DFT results

compound & space group & system & theory & remark & result \\
\hline
A-La2O3 & - & vacancy–Hf defect pair (Vac_{La}–Hf_{La}), charge -1, spin 1/2, about C1 symmetry, nucleus: La with 7 O at 2.36 to 2.86 Å, 2.86 Å from the atom with the most spin & HSE06 & this charge is never the stable one; not fully relaxed; the isotropic part lacks core polarization & principal ¹³⁹La hyperfine value (smallest in size) -20.4 MHz; principal ¹³⁹La hyperfine value (middle in size) -22.1 MHz; principal ¹³⁹La hyperfine value (largest in size) -26.5 MHz \\
α-cristobalite SiO2(101) with 4.9 single silanols per nm² & - & reaction Ta-O-H* + TiCl4 → Ta-O-TiCl3* + HCl (next cycle's ligand exchange; following O-H* + TaCl5 → O-TaCl4* + HCl and then O-TaCl4* + H2O → O-TaCl3(OH)* + HCl and then O-TaCl3(OH)* + H2O → O-TaCl2(OH)2* + HCl and then O-TaCl2(OH)2* + H2O → O-TaCl(OH)3* + HCl and then O-TaCl(OH)3* + H2O → O-Ta(OH)4* + HCl; the grafted Ta is bonded to one O and one OH of the surface), 1.63 nm² cell & HSE06-D3(BJ)//r2SCAN+rVV10 & - & calculated gap of the thin slab with its surface states (before the step) 6.96 eV; highest occupied level of the slab (before the step, relative to vacuum) -8.43 eV; lowest unoccupied level of the slab (before the step, relative to vacuum) -1.47 eV; calculated gap of the thin slab with its surface states (at the transition state) 4.52 eV; calculated gap of the thin slab with its surface states (after the step, with any gaseous product gone) 4.67 eV; highest occupied level of the slab (after the step, with any gaseous product gone, relative to vacuum) -8.33 eV \\
alpha-Al2O3 & - & Cu–N defect pair (Cu_{i}–N_{O}), charge +1, spin 1/2, about C1 symmetry, nucleus: O with 4 Al at 1.91 to 2.08 Å and 1 Cu at 1.96 Å, 1.96 Å from the atom with the most spin & PBEsol on HSE06 geometries & - & isotropic ¹⁷O hyperfine coupling a -26.8 MHz; axial ¹⁷O hyperfine coupling b (A∥ = a + 2b) -11.3 MHz; quadrupole coupling eQVzz/h of ¹⁷O 2.14 MHz; net spin on the atom (in its Voronoi cell) 0.063 electrons \\
Al-N bond breaking by acid hydrolysis (H3O⁺, aqueous) in the Al(OH)2(H2O)-NH2 cluster model of AlN & - & 3 further explicit waters, etchant at 1 mol/L, hydrolysis & ωB97M-V/SMD//B3LYP-D4 & this method missed its lab check; the metal has fewer neighbors than in many solids, so may react far more easily than its film; the metal may hold too few waters; ωB97M-V's barriers on metals are below measured ones & gas-phase electronic part of the Gibbs energy barrier at 25 °C 27.9 kJ/mol; continuum solvation part of the Gibbs energy barrier at 25 °C 23.7 kJ/mol; zero-point part of the Gibbs energy barrier at 25 °C -10.4 kJ/mol; thermal enthalpy part of the Gibbs energy barrier at 25 °C 1.4 kJ/mol; entropic (-TΔS) part of the Gibbs energy barrier at 25 °C -4.2 kJ/mol \\
As at the Σ17 (530)[001] symmetric tilt grain boundary in bcc Mo & - & substituting on the most open Mo site, one solute atom per 0.87 nm² & r²SCAN & this method missed its lab check & segregation energy from a substitutional site in bulk Mo (negative if bound) -0.71 eV \\
hydroxylated m-HfO2(-111) with terminal and bridging OH coverages of 2.3 and 2.3 nm⁻² & - & surface Hf atom (bonded to 6 O, and to O of the adsorbate; 1.8 Å below the adsorbate-free surface's top heavy atom) beside intact adsorbed tBuOH, coverage 0.76 per nm² & PBEsol ΔSCF on r2SCAN+rVV10 geometries & its lab check passed, but had no case like this; its calibration, in a metal, may not carry over; less sure for a transition metal in a compound & core-level Hf 4f7/2 binding energy (from the vacuum level of the adsorbate-free surface, calibrated to one measured line) 21.20 eV \\
H-covered Si(110) & - & band of the bend of SiH bonded to Ge and two Si (2 modes per cell) at the reacting site before the step H* + H* → H2(g) (at two bonded surface atoms (Ge-H and Ge-H)), 1.3 nm² cell & GGA-PBEsol & not checked against measurements & infrared intensity (per cell, field normal to the surface) 0.6 km/mol \\
hexagonal WS2 & P6_3/mmc & cleavage fracture on (0001) planes, 2H polytype, cut between atomic planes 3.12 Å apart, with S outermost on both sides & r2SCAN+rVV10 & - & traction (at a rigid opening of 0.15 Å) 0.96 GPa; traction (at a rigid opening of 0.3 Å) 1.52 GPa; traction (at a rigid opening of 0.45 Å) 1.75 GPa; traction (at a rigid opening of 0.6 Å) 1.85 GPa; traction (at a rigid opening of 0.8 Å) 1.79 GPa; traction (at a rigid opening of 1.05 Å) 1.60 GPa \\